Calculated properties

Q: What does HSE give for the Co6FeGa3 (010) surface [No. 11] (film thickness 6.0 Å)?
A: The net moment is 1.37 μB/atom.

Task: estimate the HSE result for CoPt [No. 141] (remark: doubtful: the run may have ended in a false, metastable or unconverged electronic or spin state).
Answer: net moment 1.27 μB/atom
Experimentally, CoPt (L1_0, P4/mmm) has a saturation moment per atom of 0.95 μB (sample only partially ordered, neutron diffraction).

Task: estimate the BEEF-vdW result for the Cl5Fr2MoO (100) surface [No. 107] (film thickness 10.9 Å).
Answer: net moment 0.11 μB/atom

Q: What does DFT-LDA give for the LiN2U (001) surface [No. 141] (film thickness 11.0 Å)?
A: The net moment is 0.25 μB/atom.

Q: What does r²SCAN give for the (001) surface of KFeCl4 [P21/c] (4.9 Å film)?
A: The net moment is 0.83 μB/atom.

Q: What does GGA-PBEsol give for NdNi2P2 [No. 139]?
A: The net moment is 0.63 μB/atom.

Task: estimate the DFT-LDA result for the S4V3 (110) surface [No. 12] (film thickness 12.2 Å) (remark: not the ground state).
Answer: net moment 0.30 μB/atom

Q: What does BEEF-vdW give for the ThCr2Si2-type Fe2Ge2Tb (100) surface (film thickness 7.9 Å)?
A: The net moment is 1.78 μB/atom.